Simulation summary

Calculations on the elementary step cyclo[C(CHCH3)CHCHCHCHCH]* → cyclo[C(CHCH2)CHCHCHCHCH]* + H* on the Ru(0001) surface with optB88-vdW//rev-vdW-DF2 (remark: the same calculation in rev-vdW-DF2 missed its lab check) yield an activation barrier from the adsorbed reactant of 0.80 eV.